First-principles data

Q: What does PBEsol give for the MgHgZn2S4 (11-20) surface [R3m] (d_slab = 5.9 Å)?
A: The specific surface energy is 0.4 J m⁻².